Within GGA-PBE, CuIn₂Al₃O₈ in #8 (under biaxial strain of +1.6% in the (001) plane) is found to have a computed electronic band gap of 0.00 eV.

Within GW (G0W0@PBE), Ga4SeS3 in P3m1 (-2.4% biaxial strain in the (0001) plane) is found to have a computed electronic band gap of 2.42 eV.

AlIn₂GaO₆ in #146 was studied in PBE0, where its computed electronic band gap equals 4.29 eV.

SnSi3O8 in P3 was studied in GGA-PBEsol, where its computed electronic band gap equals 3.41 eV.